Computed values

With RPBE//r²SCAN+rVV10, we obtain for the reaction HF(g) → F(surface) + 1/2 H2(g) on F/Nb(110) with 1.1 F atoms nm⁻² adsorbed on the originally clean surface (periodic surface cell, 0.92 nm² in area) (remark: r2SCAN+rVV10 missed its lab check) an average ΔE of reaction over the coverage range from zero to the present coverage of -1.62 eV.